{"compound": "Na2PuO4", "space_group": "Pbam", "method": "r²SCAN+U", "mean Bader charge (Na) [e]": 0.89, "mean Bader charge (Pu) [e]": 2.65, "mean Bader charge (O) [e]": -1.10}
{"compound": "K₃Ba₂AmO₆", "space_group": "C2/m, #12", "method": "r²SCAN", "other spins edge below the valence band top [eV]": 0.93, "other spins edge above the conduction band bottom [eV]": 1.65}
{"compound": "NH₄CuPO₄·H₂O", "space_group": "P2₁/c, #14", "method": "r²SCAN+rVV10 shifted to the HSE06 gap", "refractive index at long wavelengths": 1.62, "electronic permittivity": 2.62, "refractive index at 589 nm": 1.64, "birefringence at long wavelengths": 0.034, "birefringence at 589 nm": 0.039, "Abbe number": 47}
{"compound": "Fe₂Pt₃Cu", "space_group": "P4/mmm, #123", "method": "r²SCAN", "mean Bader charge (Fe) [e]": 0.81, "mean Bader charge (Pt) [e]": -0.66, "mean Bader charge (Cu) [e]": 0.36}
{"compound": "FeAlH₃", "space_group": "Cmcm, #63", "method": "r²SCAN+rVV10", "mean Bader basin volume (Fe) [Å³]": 14.1, "mean Bader basin volume (Al) [Å³]": 4.9, "mean Bader basin volume (H) [Å³]": 5.7}
{"compound": "La2CoIrO6", "space_group": "P21/c", "method": "r²SCAN+U", "shear modulus [GPa]": 43.3, "Young's modulus [GPa]": 120, "Poisson ratio": 0.38, "density [g/cm³]": 8.25, "hydrostatic bulk modulus [GPa]": 170, "universal anisotropy index": 0.94}
{"compound": "Y₂Rh₃GaGe₄", "space_group": "P4̄m2, #115", "method": "r²SCAN", "volume [Å³ per atom]": 17.8}
{"compound": "C₁₄H₁₈N₄O₄", "space_group": "P2₁/c, #14", "method": "r²SCAN+rVV10 shifted to the HSE06 gap", "refractive index at 589 nm (at 4° from c)": 1.54, "refractive index at 589 nm (nearly perpendicular to the bc plane)": 1.87, "refractive index at 589 nm (along b)": 1.88}
{"compound": "Sr₆NiAu₂", "space_group": "R3̄, #148", "method": "r²SCAN", "states at the Fermi level per eV per atom of its element (Sr 4d)": 0.53, "states at the Fermi level per eV per atom of its element (Ni 3d)": 0.18, "states at the Fermi level per eV per atom of its element (Au 5d)": 0.021}
{"compound": "TbNiGe₃", "space_group": "Cmmm, #65", "method": "r²SCAN", "states at the Fermi level [per eV per atom]": 0.25}
{"compound": "Ni₆IrPd", "space_group": "P4/mmm, #123", "method": "r²SCAN", "mean interband ε2 from 800 to 2500 nm": 52}
{"compound": "CH₆CaCl₃N₃", "space_group": "Pnma, #62", "method": "r²SCAN+rVV10", "volume [Å³ per atom]": 15.9}